Computed values

Calculations on the reaction Ru(tmm)(CO)3 → Ru(tmm)(CO)2* + CO* (Ru(tmm)(CO)3 = tricarbonyl(trimethylenemethane)ruthenium) at a full inhibitor layer of acetylacetone (enol) (bound by Hacac → C5H7O2* + ½ H2; 2.5 per nm²) on clean Ru(0001) surface (supercell area of 1.57 nm²) with r2SCAN+rVV10 (remark: the inhibitors move aside, over an unknown barrier) yield a reacting Ru-C distance at the transition state (shorter of two) of 2.35 Å, a reacting Ru-C distance at the transition state (longer of two) of 2.97 Å and a reacting Ru-Ru distance at the transition state of 2.95 Å.
With r2SCAN+rVV10, we obtain for the reaction Ru(dmbd)(CO)3 → Ru(dmbd)(CO)2* + CO* (Ru(dmbd)(CO)3 = tricarbonyl(2,3-dimethylbutadiene)ruthenium) at a full inhibitor layer of ethanol (bound by EtOH → C2H5O* + ½ H2; 4.7 per nm²), less one molecule per cell, on clean Cu(111) surface (supercell area of 1.48 nm²) (remark: an unconfirmed saddle; the inhibitors move aside, over an unknown barrier) a reacting Ru-C distance at the transition state of 2.75 Å and a reacting C-Cu distance at the transition state of 1.87 Å.